## beta-silicon carbide, Fe<sub>C</sub> defect, defect charge +2, 2S = 2, off-center Fe (vacancy-interstitial-like geometry), n<sub>def</sub> = 1×10²⁰ cm⁻³, phonon-carrier scattering not included
HSE06 (partly with r2SCAN force constants) + T-matrix and Boltzmann transport results
remark: the same calculation in r2SCAN missed its lab check on dopants that give free carriers; leaves out scattering by the defect's spin or reorientation; may not be converged in the phonon mesh; from a small supercell, whose images affect the defect strongly
κ<sub>L</sub> (300 K, defect mass perturbation only): 286 W m-1 K-1

## gallium nitride (GaN), As<sub>Ga</sub> defect, direction-averaged value for charge-neutral defects
r2SCAN + T-matrix and Boltzmann transport results
remark: this method missed its lab check
κ<sub>L</sub> at 300 K with 1 × 10¹⁷ defects/cm³: 240 W m-1 K-1
lattice component of the thermal conductivity at 300 K with 1 × 10¹⁸ defects per cm³: 236 W m-1 K-1
κ<sub>ph</sub> (T = 300 K, n<sub>def</sub> = 1 × 10¹⁹ cm⁻³): 205 W m-1 K-1
lattice heat conductivity for 1 × 10²⁰ defects per cubic centimetre at 300 K: 115 W m-1 K-1
κ<sub>lat</sub>(300 K) at a defect concentration of 1×10²¹ cm⁻³: 44.7 W m-1 K-1

## beta-gallium oxide, Hf<sub>Ga</sub> defect, octahedrally coordinated Ga site, q = +1, defect density 1e20 cm⁻³, without phonon-carrier scattering, orientation-averaged
r2SCAN + T-matrix and Boltzmann transport results
remark: this method missed its lab check on dopants that give free carriers; the defect's scattering is probably a little low
phonon thermal conductivity at 300 K with mean free paths limited to 20 nm by boundary scattering: 5.38 W m-1 K-1
phonon thermal conductivity at 300 K with mean free paths limited to 100 nm by boundary scattering: 8.16 W m-1 K-1
phonon thermal conductivity at 300 K with mean free paths limited to 1000 nm by boundary scattering: 11.9 W m-1 K-1

## zinc-blende GeSi (F-43m), Fe on Ge's site, ordered model, charge -1, 1 unpaired electron, no free-carrier scattering, 1e20 defects/cm³
HSE06 (partly with r2SCAN force constants) + T-matrix and Boltzmann transport results
remark: the same calculation in r2SCAN missed its lab check on dopants that give free carriers; leaves out scattering by the defect's spin or reorientation; rough, as its electronic state depends on the k-points; the real, disordered material conducts heat much less well
κ<sub>L</sub> (300 K, defect mass perturbation only): 122 W m-1 K-1
phonon thermal conductivity at 300 K with defect-induced force-constant changes but no mass difference: 30.0 W m-1 K-1